First-principles data

Compound & Case & Functional & Wiberg bond index (WBI) for the Hf-O bond to the departing group & IAO net charge q(Hf) of the central atom [e] & IAO charge on the leaving O [e] & WBI(Hf–F, new bond) \\
\hline
intermediate 2 of the aqueous Hf(OH)$_{3}$-OHf(OH)$_{3}$ + HF reaction (Hf-O bond breaking, cluster model of HfO$_{2}$) & 4 further explicit waters, etchant at 1 mol/L, a path on which the metal first binds the new group; at this point: with the bond whole and a new group other than water on the metal & ωB97M-V/SMD//B3LYP-D4 & 0.21 & 1.77 & -0.68 & 0.62 \\